Computed values

crystal, space group, system, functional, remark, result
quadruple perovskite YCr4Cu3O12, -, "Mn on the Cr site (Mn_Cr), 1 in 8", DFT-r2SCAN, doubtful, mean density of states in a window of roughly ±0.4 eV centred on EF 0.423 states/eV per atom; degree of spin polarisation around EF 22.79 %; net magnetic moment of the simulation cell (spin only) 14.76 μB; largest atomic spin magnetic moment 2.593 μB
KRh2P2, "I4/mmm, no. 139", "(101) face, 11.1 Å film", vdW-DF-cx, doubtful: it includes the strain energy of another functional's geometry, surface energy γ 1.25 J/m^2
CaRuNiGa2, I-4m2, -, DFT-r2SCAN, -, calculated band gap 0.00 eV
La2CdAs4, P-4m2, -, DFT-r2SCAN, -, unit-cell edge length a 4.021 Å; lattice parameter c 10.98 Å; ρ 6.450 g/cc; avg. NN distance rNN 2.849 Å; mean bond length at the Cd site for 4-fold coordination 2.708 Å
Ca4CoNiO6, "C2/m, no. 12", -, DFT-PBEsol, -, magnetization M 0.16 μB per atom
wurtzite-derived Zn2PN3, -, "Se on the N site (Se_N) (next to 1 P), 1 in 18", DFT-PBEsol, -, ΔE_sub 3.92 eV
In5Ga3Sb8, "P1, no. 1", "Ge on the Ga site (Ge_Ga) (site 3 of 3), 1 in 6", DFT-r2SCAN, -, calculated energy gap between occupied and unoccupied states 0.000 eV
Cu2TeSe3, "Cc, no. 9", "(010) face, 5.7 Å film", DFT-PBEsol, -, ionization potential (IP) 4.64 eV
Sc2RuIr, -, "(110) thin film, about 9 Å thick, with Pt for the outermost Ir", DFT-HSE06, -, WF 4.16 eV
K2MgZrSeS3, "Pm, no. 6", -, MVS, -, average electron effective mass 0.68 m₀
Ga8P5Sb3, "R3, no. 146", "neutral antisite P on the Sb sublattice (P_Sb), 32-atom cell", DFT-HSE06, -, calculated largest spacing between adjacent energy levels near the Fermi level 0.235 eV; calculated energy gap between occupied and unoccupied states 0.235 eV
Al8As3Sb5, "Pm, no. 6", "neutral antisite As on the Sb sublattice (As_Sb) (site 1 of 4), 64-atom cell", DFT-r2SCAN, -, calculated largest spacing between adjacent energy levels near the Fermi level 1.227 eV; calculated energy gap between occupied and unoccupied states 1.227 eV
ZrSn4S2Se8, P1, -, r2SCAN+D3(BJ), -, unit-cell edge length a 3.782 Å; b lattice parameter 7.301 Å; lattice parameter c 14.50 Å
Ta2CoAl3, P63/mmc, "(10-10) surface, 4.4 Å film", DFT-r2SCAN, -, mean density of states in a window of roughly ±0.2 eV centred on EF 0.655 states/eV per atom; degree of spin polarisation around EF -8.60 %; largest atomic spin magnetic moment 1.081 μB
Sc4Sb3Te, Cmmm, "Hf substituting for Sc (next to 5 Sb and 1 Te), 1 in 16", r2SCAN+SOC, -, mean density of states in a window of roughly ±0.4 eV centred on EF 0.385 states/eV per atom
W3AgRh8, P1, far pair, DFT-HSE06, doubtful: it includes the strain energy of another functional's geometry, pair binding energy (negative = bound) 0.002 eV
In4S2Se3Te, -, "neutral Se vacancy (V_Se) (site 2 of 3) in a sheet, 20-atom cell", DFT-HSE06, -, vertical distance between the top and bottom atoms 6.932 Å; mean radial displacement of the defect's first coordination shell (positive outward) -0.103 Å; largest displacement magnitude among host-lattice atoms 0.506 Å
lanthanum monoxide, -, "(110) thin film, about 10 Å thick", DFT-HSE06, -, mean density of states in a window of roughly ±0.2 eV centred on EF 0.501 states/eV per atom
Cr3Al, "Pm-3n, no. 223", "Sn on the Al site (Sn_Al), 1 in 8", r2SCAN+rVV10, doubtful: it includes the strain energy of another functional's geometry, ΔE_sub 1.41 eV
LaY4Ag, "P4/mmm, no. 123", -, DFT-r2SCAN, -, ΔEf -0.07 eV atom⁻¹
Mg2RhIn3, Pmma, "neutral N interstitial, 24-atom cell", DFT-r2SCAN, -, mean density of states in a window of roughly ±0.4 eV centred on EF 0.303 states/eV per atom
Ba2CoB2O6, "C2/m, no. 12", "(100) face, 12.5 Å film", DFT-PBEsol, not the ground state, largest atomic spin magnetic moment 2.533 μB
UCdO4, "Cmmm, no. 65", "(010) face, 14.1 Å film", HSEsol, -, calculated band gap 3.84 eV
L12 TiPd3, -, "Ga on the Ti site (Ga_Ti), 1 in 8", DFT-HSE06, doubtful, mean density of states in a window of roughly ±0.4 eV centred on EF 0.142 states/eV per atom
RuIrCu2Al8, "C222, no. 21", "neutral antisite Cu on the Al sublattice (Cu_Al) (next to 11 Al, 2 Cu and 2 Ru), 36-atom cell", r2SCAN+SOC, -, mean density of states in a window of roughly ±0.4 eV centred on EF 0.344 states/eV per atom
Rb2KTlI4, "P2/m, no. 10", "neutral I vacancy (V_I) (next to 2 K, 3 Rb and 1 Tl), 32-atom cell", DFT-HSE06, -, mean radial displacement of the defect's first coordination shell (positive outward) -0.061 Å; largest displacement magnitude among host-lattice atoms 0.557 Å
Sc3Ta2NbC6, -, "(010) film, about 14 Å thick ({11-20} on the underlying hexagonal axes), with Hf for the outermost Sc", DFT-PBEsol, -, avg. NN distance rNN 2.175 Å; vertical distance between the top and bottom atoms 12.70 Å; substituent–host nearest-neighbor distance in the film 2.173 Å
Rb2ZrBr6, I4/m, "neutral Br vacancy (5-fold site), 36-atom cell, from the pure elements", DFT-PBEsol, -, defect formation enthalpy ΔHf 3.00 eV
Ba3SrCa2Tc2O12, "P-4, no. 81", -, MS1, doubtful: it includes the strain energy of another functional's geometry, ΔEf -2.50 eV atom⁻¹
Zr6PdSe2, P-62m, "(10-10) surface, 19.3 Å film", HISS, doubtful: it includes the strain energy of another functional's geometry, surface energy γ 1.36 J/m^2
Ca3Mg2Al, "P4/mmm, no. 123", "(110) face, 5.4 Å film", DFT-r2SCAN, -, avg. NN distance rNN 3.231 Å; z_max − z_min of the slab's atomic positions 3.197 Å; shortest interatomic contact 3.198 Å
Mg3Sn5O8, P4mm, -, DFT-HSE06, -, average electron effective mass 0.58 m₀